{"formula": "C18H48GeSi4", "sg": "R3, #146", "xc": "r2SCAN+rVV10", "hole mass (in the ab plane) [m_e]": 13, "hole mass (along c) [m_e]": 10}